RhPd5 (#123), (101)-oriented surface, d_slab = 5.3 Å by r²SCAN → density of states N(E) averaged over approximately EF ± 0.2 eV 1.967 states/eV per atom
CaRhGeSi2 (I4mm), (100) surface, 6.2 Å film by r²SCAN (remark: doubtful) → density of states N(E) averaged over approximately EF ± 0.2 eV 0.401 states/eV per atom
SrNi2P2 (#139), (100)-oriented surface, d_slab = 7.8 Å by HISS → density of states N(E) averaged over approximately EF ± 0.2 eV 0.381 states/eV per atom
Mg2Si (#189) by LDA → density of states N(E) averaged over approximately EF ± 0.2 eV 0.234 states/eV per atom